1. BaMg [No. 221]: PET-OMAD-S (machine-learned potential) (remark: without LO-TO splitting) highest-frequency Γ mode without LO–TO splitting 154 cm-1
2. SrMoF6 [No. 149]: GGA-PBEsol (remark: without LO-TO splitting) highest-frequency Γ mode without LO–TO splitting 608 cm-1
3. MgIr2In [No. 225]: DFT-LDA (remark: without LO-TO splitting) highest-frequency Γ mode without LO–TO splitting 306 cm-1
4. orthorhombic RuB2: GGA-PBEsol (remark: without LO-TO splitting) highest-frequency Γ mode without LO–TO splitting 836 cm-1
5. NaRuF6 [No. 149]: SevenNet-0 (machine-learned potential) (remark: without LO-TO splitting) highest-frequency Γ mode without LO–TO splitting 612 cm-1
6. Si6GeC5 [P31m]: HSE (remark: without LO-TO splitting) highest-frequency Γ mode without LO–TO splitting 828 cm-1
7. HfNi2As2 [No. 164]: GGA-PBEsol (remark: without LO-TO splitting) highest-frequency Γ mode without LO–TO splitting 294 cm-1
8. SnO [No. 31]: rev-vdW-DF2 (remark: without LO-TO splitting) highest-frequency Γ mode without LO–TO splitting 474 cm-1